Calculated properties

SnAlAgS4 (I-4)
functional: r2SCAN meta-GGA
rigidity modulus: 17 GPa
Young's modulus: 43 GPa

SrP2 (P2_1/c)
functional: the study of doping limits (r²SCAN, against HSE06's band edges)
p-type pinning energy relative to the VBM: -0.47 eV

KAg2In3 (P6/mmm), (10-10) surface
functional: r2SCAN meta-GGA
specific surface energy: 0.4 J/m2

MoVTi3 (C2/m)
functional: r2SCAN meta-GGA
bulk elastic modulus: 133 GPa

Ga2CuAgO4 (P-6m2), boron interstitial (B_{i})
functional: r²SCAN, against HSE06's band edges
deepest defect level measured from the nearest band edge: 0.50 eV

LiAlTe2 (I-42d)
functional: optB86b-vdW
calculated energy gap: 2.4 eV

SrAg2Bi2 (P4/nmm)
functional: HSE06 with spin-orbit coupling
HSE06 energy gap without minus with spin-orbit interaction: 0.00 eV

BiY7Lu8O24 (P-3m1)
functional: r²SCAN0
ρ_calc: 7.41 g/cc
energy above the convex hull of competing phases: 96 meV/atom

V3CaO8 (C2/m)
functional: r2SCAN meta-GGA
remark: the magnetic order is undecided
net magnetic moment μ: 0.1 μ_B/atom

Sc2AlH2 (I4/mmm), (101) surface
functional: r2SCAN meta-GGA
specific surface energy: 1.4 J/m2

CuRbTe2 (100) (P4/nmm)
functional: r²SCAN+rVV10
WF: 4.2 eV

Ag16Sn7MoTe16Se8 (Pm)
functional: r²SCAN+rVV10
cell volume per atom: 31 Å^3/atom

In5As3Se3 (Cm)
functional: HSEsol
calculated smallest direct band-gap energy E_g,dir: 0.96 eV
ρ_calc: 5.50 g/cc
energy above the convex hull of competing phases: 18 meV/atom

InHg2Br (Cmcm)
functional: r²SCAN+rVV10
heat of formation: -0.3 eV per atom

stibioclaudetite (SbAsO3) (P21/c)
functional: HSE06 hybrid DFT
calculated energy gap: 4.5 eV

Cu6ZrSi2 (P4/mmm)
functional: r2SCAN meta-GGA
Wulff shape elongation: 1
flatness of the minimum-surface-energy crystal shape: 1.06
fractional area of the dominant set of symmetry-equivalent faces on the Wulff polyhedron: 35 %
surface energy weighted by Wulff facet area fractions: 1.573 J/m2
formation energy of a 5 nm nanoparticle: -0.095 eV per atom
particle sphericity from the Wulff construction: 0.95

Mo3TiSb4O4F36 (P1)
functional: HSE06 hybrid DFT
calculated smallest direct band-gap energy E_g,dir: 4.31 eV

MnSbS3 (C2/m)
functional: HSE06 hybrid DFT
calculated smallest direct band-gap energy E_g,dir: 1.03 eV
calculated E_g (with SOC): 0.82 eV

chalcopyrite magnesium silicon diphosphide, bands: hse06, direction: fastest, kelvin: 300, field: 100, length: 50
functional: ensemble Monte Carlo (on r²SCAN's valleys corrected by HSE06)
Monte Carlo electron mobility along the field: 520 cm²/(V s)

Sn3CuTi5 (P6_3/mcm)
functional: r2SCAN meta-GGA
maximum on-site magnetic moment: 0.65 Bohr magnetons
μ_0M: 0.17 T
absolute DOS spin polarization at E_F: 9 %
energy gain of the FM state over the most stable alternative spin configuration: 17 meV per magnetic atom

C15 YFe2 (Fd-3m)
functional: BEEF-vdW
cell volume per atom: 17 Å^3/atom

Zr2AsTe2 (0001) (R-3m)
functional: r²SCAN+rVV10
WF: 5.1 eV

Mo8Ti24C24N (Pmm2), spin-restricted
functional: r2SCAN meta-GGA
heat of formation: -0.8 eV per atom

Bi3InO6 (R-3)
functional: r²SCAN+rVV10
rigidity modulus: 32 GPa
Young's modulus: 85 GPa